{"formula": "Cu2NiP4PtSr4", "sg": "Imm2", "case": "(001) in-plane biaxial strain of +2%", "xc": "r2SCAN-L", "remark": "doubtful", "density of states within about 0.4 eV of the Fermi level [states/eV per atom]": 0.325}